a bilayer of GaSe-type GaInS2 (S-Ga-In-S from the bottom) on HfSe2 midway between AbC AccA and AbC BaaB stacking, sites lettered from the bottom, anions in capitals, strained to a common lattice
functional: r2SCAN+rVV10
remark: not checked against measurements
energy relative to AbC AccA stacking: 19.16 meV per unit cell
perpendicular distance between facing atomic planes of neighbouring layers: 3.269 Å
electrostatic potential difference (vacuum above minus vacuum below): -367.2 mV